[rev-vdW-DF2] α-cristobalite SiO2(101) surface with 4.9 single silanol groups per nm², band of the torsion of OH bonded to Si (2 modes per cell) at the reacting site after the step O-H* + Hf(OMe)4 → O-Hf(OMe)3* + MeOH, 1.6 nm² cell (remark: not checked against measurements; the product may have lower forms): infrared intensity (per cell, field normal to the surface) = 13 km/mol
[rev-vdW-DF2] H/Si(001)-(2×1), band of the scissor of BH2 bonded to two Ge (one mode per cell) at the reacting site after the step BH3(g) + H* → BH2* + H2(g) (at a surface Ge atom next to Ge), 2.4 nm² cell (remark: not checked against measurements; the product may have lower forms): infrared intensity (per cell, field normal to the surface) = 11 km/mol